Formula  Space group  Theory  Result
orthorhombic Fe₄Sm₂Ba₂O₁₁  Cmmm, #65  r2SCAN+U  electron effective mass along the b axis 1.8 m_0; electron effective mass along [100] 2.7 m_0; effective electron mass in the c direction 3.4 m_0
triclinic AgKHF₆  P1, #1  DFT-r2SCAN  effective electron mass in the c direction 18 m_0
rhombohedral MnZnBi₂O₆  R3, #146  r2SCAN+U  in-plane (ab) electron effective mass 0.91 m_0; effective electron mass in the c direction 0.78 m_0
tetragonal AuF  I4₁/amd, #141  DFT-r2SCAN  in-plane (ab) electron effective mass 1.6 m_0; effective electron mass in the c direction 1.3 m_0
Ca2MgO2Br2  I4/mmm  r2SCAN+rVV10  in-plane (ab) electron effective mass 1.1 m_0; effective electron mass in the c direction 0.52 m_0
triclinic C₁₉H₁₅BrO₃  P1̄, #2  r2SCAN+rVV10  me* (7° from a*) 2.2 m_0; effective mass of electrons at an angle of 7° to [011̄] 13 m_0; effective mass of electrons at an angle of 6° to [011] 15 m_0
orthorhombic RhPTe  Pbca, #61  DFT-r2SCAN  electron effective mass along the b axis 0.57 m_0; effective electron mass in the c direction 1.8 m_0; electron effective mass along [100] 2.0 m_0
BaYAuTe3  P21/m  r2SCAN+rVV10  electron effective mass along the b axis 0.28 m_0; electron m* at 7° relative to the a axis 0.30 m_0; electron effective mass along a direction 7° from the reciprocal axis c* 1.5 m_0
monoclinic TaTlOCl₄  C2, #5  r2SCAN+rVV10  effective electron mass in the c direction 0.48 m_0; electron effective mass along the b axis 1.1 m_0
triclinic BiTe₂Br₄  P1̄, #2  r2SCAN+rVV10  electron m* at 15° relative to the a axis 1.1 m_0; electron effective mass along a direction 16° from the reciprocal axis c* 1.8 m_0; conduction-band effective mass 2° off the ac-plane normal 21 m_0
monoclinic PuCe₂K₃Se₆  C2/m, #12  r2SCAN+rVV10  electron effective mass along the b axis 29 m_0
orthorhombic MnGdRbS₃  Cmcm, #63  r2SCAN+rVV10  effective electron mass in the c direction 1.8 m_0; electron effective mass along [100] 2.5 m_0; electron effective mass along the b axis 20 m_0
monoclinic TiAmO₃Cl  C2/m, #12  DFT-r2SCAN  electron effective mass along the b axis 2.6 m_0; electron m* at 3° relative to the a axis 4.0 m_0
CrTiMoO6  P42nm  r2SCAN+U  in-plane (ab) electron effective mass 1.5 m_0; effective electron mass in the c direction 1.1 m_0
monoclinic W₄Sr₅Ba₇N₁₆  P2₁, #4  DFT-r2SCAN  electron effective mass along [100] 0.70 m_0; electron effective mass along the b axis 0.98 m_0; effective electron mass in the c direction 17 m_0
monoclinic SnAg₂NaF₈  P2/m, #10  r2SCAN+rVV10  electron effective mass along the b axis 34 m_0